Calculated properties

compound  system  method  remark  result
zinc blende GeSi  point defect Pb_{Ge}, ordered cell, neutral defect density 1e20 cm⁻³  PBEsol (partly with r2SCAN force constants) + T-matrix and Boltzmann transport  the same calculation in r2SCAN missed its lab check; the real, disordered material conducts heat much less well  average inverse relaxation time for phonon-defect scattering at 0.5 THz (force-constant change ΔK only) 0.0020 ns⁻¹; average inverse relaxation time for phonon-defect scattering at 1 THz (force-constant change ΔK only) 0.033 ns⁻¹; average inverse relaxation time for phonon-defect scattering at 1.5 THz (force-constant change ΔK only) 0.24 ns⁻¹; average inverse relaxation time for phonon-defect scattering at 2 THz (force-constant change ΔK only) 3.7 ns⁻¹; average inverse relaxation time for phonon-defect scattering at 3 THz (force-constant change ΔK only) 37 ns⁻¹; average inverse relaxation time for phonon-defect scattering at 4 THz (force-constant change ΔK only) 26 ns⁻¹
gaseous FeCp(SiH3)(CO)⁻  doublet, anion of: carbonyl(cyclopentadienyl)(silyl)iron  PBE0-D3(BJ)//ωB97X-D3(BJ)  -  electronic spin-state splitting E_quartet − E_doublet 0.41 eV
amorphous InGaZnO₄ (a-InGaZnO₄)  Zn atom (with a share of the trapped electrons; neighbours O at 1.96 and 2.00 Å; nearest metal Ga at 2.49 Å; 1.65 Å from the defect) at an O vacancy (charge 0; the missing O was bonded to 2 Ga and 2 Zn; nearest metals Ga at 1.4 Å, Zn at 1.6 Å, Zn at 2.3 Å, Ga at 2.4 Å and Zn at 3.5 Å)  r2SCAN meta-GGA  not checked against measurements; a learned potential made the glass; with the core hole its sign may differ  initial-state zinc 1s core-electron binding energy minus its mean value in the film without defects 0.91 eV; initial-state zinc 1s core-electron binding energy minus that of the same atom without the defect 0.87 eV
abstraction reaction MoCl₅ + CH₃ → MoCl₄ + CH₃Cl in the gas phase  -  ωB97X-D3(BJ)  -  first product's Hirshfeld charge on molybdenum 0.61 e; C-Cl distance (new bond, second product) 1.77 Å; Mayer's bond order for the new carbon-chlorine bond in the second-listed product 0.97; q_Hirshfeld(C) in product 2 -0.08 e
one Al atom on free-standing monolayer GaS with one S vacancy in the upper face  where it lands from above, in a periodic sheet of 63 atoms  HSE06+rVV10 on r2SCAN+rVV10 geometries  -  HOMO energy relative to the vacuum level on the atom's side -5.18 eV; lowest unoccupied level relative to vacuum on the atom side -4.30 eV
monolayer h-BN  etch step F2(g) → F (near the surface, with no covalent bond to it) + F (on 1 B) (F2 breaking its F-F bond), A_cell = 1.35 nm²  HSE06-D3(BJ)//r2SCAN+rVV10  -  theoretical pre-reaction bandgap of the thin slab with surface states 6.08 eV; E_HOMO (slab, before reaction, vs. vacuum) -7.01 eV; slab LUMO energy vs. vacuum before the reaction step -0.93 eV; theoretical HOMO–LUMO gap of the thin slab at the transition state, including surface states 1.78 eV
unsupported 6-cation-layer HfO₂ (001) slab cleaved from the monoclinic P21/c phase  2×1 cell, bare, doped with 2 Y for Hf and 1 O vacancy per 53 Å² cell, dopants in the middle layers  one-shot HSE06 on r2SCAN+rVV10 orbitals and geometries  not checked against measurements; the doped film is only metastable  E_sol (from bixbyite Y₂O₃, releasing m-HfO₂) 0.818 eV per Y
SiCl₂SiCl₃ on the Si-terminated tetragonal MoSi₂(112) surface at an initial O coverage of 9.7 atoms/nm²  slab cell with a surface area of 1.24 nm²  optB88-vdW//rev-vdW-DF2  the same calculation in rev-vdW-DF2 missed its lab check on clean surfaces; the surface itself rearranges; the layer rearranges into a lower form than its reference; the layer has a lower arrangement that the search missed; the search may have missed a lower arrangement of the layer; may include a further rebuilding of the surface  formation energy relative to HCl(g), SiH₄(g) and H₂(g) -5.53 eV; change in adsorption energy relative to the clean surface (positive = weaker binding) 0.08 eV
hydroxylated α-quartz SiO₂(0001) (9.7 geminal OH/nm²)  Al atom (bonded to 3 C, and to O of the surface) of intact adsorbed AlEt3, coverage = 0.70/nm2  HSE06 ΔSCF on r2SCAN+rVV10 geometries  its lab check passed, but had no case like this; its calibration, in a metal, may not carry over  EB(Al 2p3/2) (adsorbate-free surface E_vac = 0, calibrated to one experimental line) 77.62 eV
gaseous Hf(tBu)(OMe)3  -  PBE0-D3(BJ)  -  d(Hf-C), centre to ligand 2.235 Å; d(Hf-O), centre to ligand 1.912 Å; q(Hf) of the central atom, IAO 1.50 e; Bader charge of the central Hf atom 2.54 e
Ru(0001)-p(2×2)-O (θ = 1/4, hcp sites)  surface Ru atom (bonded to 9 Ru, and to I of the adsorbate; 1.2 Å below the adsorbate-free surface's top heavy atom; one of 2 alike) beside intact adsorbed TiI4, coverage = 0.99/nm2  r2SCAN on r2SCAN+rVV10 geometries  partly dissociated, with a bond stretched by over 18%; at best metastable, as a reacted form is lower; a bond of the surface opens  atoms-in-molecules (AIM) charge on Ru in the ground state 0.02 e; Bader charge of Ru with the core hole (hole charge included) -0.27 e; highest minus lowest initial-state Ru 3d5/2 core-level shift (CLS) among like atoms 0.06 eV
pair of neutral Kr and Sr atoms in vacuum  spin treatment: unrestricted, state: lowest found  scalar-relativistic r2SCAN  -  total spin squared ⟨S²⟩ at an interatomic distance of 0.3 Å 2.00; total spin squared ⟨S²⟩ at an interatomic distance of 0.35 Å 2.01; total spin squared ⟨S²⟩ at an interatomic distance of 0.4 Å 2.00; total spin squared ⟨S²⟩ at an interatomic distance of 0.45 Å 2.00; total spin squared ⟨S²⟩ at an interatomic distance of 0.5 Å 0.00; total spin squared ⟨S²⟩ at an interatomic distance of 0.6 Å 0.00
Si(100)-(2×1) slab fully F-capped at the dimers, one F per dimer atom  etch step (*Si)2(*SiF)Si• + PF5(g) → (*Si)2(*SiF)SiF + PF4(g) (the dangling bond taking F from PF5), 1.18 nm² slab cell  RPBE//r2SCAN+rVV10  not checked against measurements; includes a rearrangement after desorption; its electronic state is in doubt  E_des(product) -1.45 eV
amorphous In-Ga-Zn oxide (In:Ga:Zn = 1:2:1)  O atom (neighbours Ga at 1.83 Å (which has 5 O), Ga at 1.88 Å (4 O), In at 2.14 Å (6 O); 2.69 Å from the defect) at interstitial H (charge -1; as H on metal; nearest metals Zn at 1.7 Å, Ga at 1.9 Å, Zn at 2.6 Å, Ga at 2.9 Å and In at 3.0 Å)  LAK on r2SCAN geometries  such values missed their lab check; a learned potential made the glass; usually not the lowest form at this charge; includes a lasting rearrangement of the glass  ¹⁷O quadrupolar coupling constant C_Q 3.23 MHz; ηQ 0.83
metal-insulator-metal stack (amorphous Al₂O₃, TaN(001) electrodes, O excess of 4.8 atoms/nm²)  Al atom (bonded to 5 O at 1.78 to 1.95 Å; 3.3 Å into the amorphous Al2O3 from the electrode's outer plane) in a stack  PBEsol ΔSCF on r2SCAN geometries  atoms' shifts narrowly missed their lab check; one small model of the interface; the stack has a lower, rebuilt form; the shift's zero is unsure by a few tenths of an eV; the frozen core made Al's shifts 12% off in test molecules  aluminum 2p binding energy minus its average over the amorphous Al₂O₃ region 3 to 5.5 Å away from the metal -0.19 eV; initial-state shift of the aluminum 2p binding energy from its average in the amorphous Al₂O₃ at distances of 3 to 5.5 Å from the metal -0.04 eV; final-state contribution to the Al 2p core-level shift relative to the mean line in amorphous Al₂O₃ 3 to 5.5 Å from the metal -0.15 eV
gas-phase reaction CI3 → CI2 + I  -  a collision-limit estimate on CCSD(T)//PBE0-D3(BJ)  not checked against measurements  upper bound on log10(k∞/s⁻¹) at 200 °C -3.4; upper bound on log10(k∞/s⁻¹) at 300 °C 0.0; upper bound on log10(k∞/s⁻¹) at 400 °C 2.4